Simulation summary

compound & system & functional & remark & (+2/0) charge transition level above the VBM of 4H-SiC [eV] \\
\hline
substitutional P on the C site with added H near the SiO₂/4H-SiC{0001} interface & d = 3.8 Å into 4H-SiC, interface 1: SiO₂/Si-face 4H-SiC(0001) & HISS & one site in one model; the passivant doesn't stay bonded at the defect; the same calculation in HSE06 missed its lab check & 1.69 \\